| Crystal | System | Theory | Remark | Result |
|---|---|---|---|---|
| a free-standing (111) film of 8 cation layers cut from polar orthorhombic (Pca21) Hf0.5Zr0.5O2 | polar axis c, Hf and Zr in alternate planes, with 1 × (OH⁻ added on the positive face and H⁺ added on the negative face) per 45 Å² cell | r2SCAN+rVV10 | not checked against measurements | mean cation–O bond length for 2-coordinate O on the positively polarized surface 2.02 angstrom; avg. Bader charge of O (CN = 2, +P surface) -1.28 e; mean cation–O bond length for 3-coordinate O on the positively polarized surface 2.18 angstrom; avg. Bader charge of O (CN = 3, +P surface) -1.33 e; mean cation–O bond length for 4-coordinate O on the positively polarized surface 2.19 angstrom; avg. Bader charge of O (CN = 4, +P surface) -1.35 e |
| free-standing HfO2 slab (parent phase: monoclinic P21/c, orientation: (-111), cation layers: 4) | bare | r2SCAN+rVV10 | not checked against measurements | average metal–oxygen bond distance for surface O bonded to 2 cations 1.97 angstrom; average q_Bader of surface O bound to 2 cations -1.21 e; average metal–oxygen bond distance for surface O bonded to 3 cations 2.13 angstrom; average q_Bader of surface O bound to 3 cations -1.33 e; average metal–oxygen bond distance for surface O bonded to 4 cations 2.18 angstrom; average q_Bader of surface O bound to 4 cations -1.36 e |